Q: What does BEEF-vdW give for NbNi2 (P63/mmc) (remark: doubtful: it includes the strain energy of another functional's geometry)?
A: The E_f is -0.17 eV/atom.

Task: estimate the HSE06 result for tetragonal Ca4Sb2S (I-42d) (+1% biaxial strain in the (001) plane, other dimensions held).
Answer: computed E_g 1.78 eV

Q: What does SCAN give for tetragonal ZrMnGe (I4/mmm) (+0.75% uniaxial strain along [001])?
A: The net magnetic moment μ is 0.81 Bohr magnetons per atom.

Q: What does SCAN give for trigonal Nb3Ru2Mo4 (P-3m1) (remark: doubtful)?
A: The density of states N(E) averaged over approximately E_F ± 0.2 eV is 0.899 states/eV per atom.

Task: estimate the PBEsol result for MoAu7 (P-6m2).
Answer: frequency of the lowest Γ-point optical mode (negative values denote imaginary frequencies) 53.13 cm⁻¹

Task: estimate the r2SCAN result for monoclinic Y2Mn2Ga2B (C2/m).
Answer: cell parameter a 10.43 Å, lattice parameter b 3.754 Å, c 7.097 Å, calculated density 6.239 g/cm^3, average nearest-neighbour interatomic distance 2.287 Å and lattice parameter β (conventional cell) 123.0 degrees

Q: What does rMS-RPBEl give for tetragonal LuZr4TiGe4 (P4/m) (remark: doubtful: it includes the strain energy of another functional's geometry)?
A: The E_f is -0.81 eV/atom.

Q: What does r2SCAN give for tetragonal Lu2IrCo (P4/mmm) (at 10 GPa)?
A: The volume strain ε_V is -6.639 %.